Compound & Symmetry & Case & Method & Result \\
\hline
V$_4$N$_3$ & No. 139 & keeping the Nb$_4$N$_3$ lattice & r2SCAN+D3(BJ)-ATM+SOC & theoretical energy gap 0.00 eV \\
LuTaN2 & P63/mmc & - & optB88-vdW & formation enthalpy -1.96 eV per atom \\
Mg$_2$SeTe & No. 166 & - & DFT (LDA) & electron effective mass m* 0.24 m_0 \\
YSnN$_2$ & No. 166 & - & DFT-HSE06 & formation enthalpy -0.36 eV per atom \\